First-principles data

When the first-order saddle point on the gas-phase protolysis pathway from CrO2Cl2 + CH3OH to CrO2(CH3O)Cl + HCl (singlet path) is calculated with ωB97X-D3(BJ), the Cr-Cl distance (breaking bond) is 2.75 Å, the Cr-Cl Mayer bond order (breaking bond) is 0.47, the H-O distance (breaking bond) is 1.20 Å, the H-O Mayer bond order (breaking bond) is 0.41, the Cr-O distance (forming bond) is 1.88 Å and the Cr-O Mayer bond order (forming bond) is 0.66.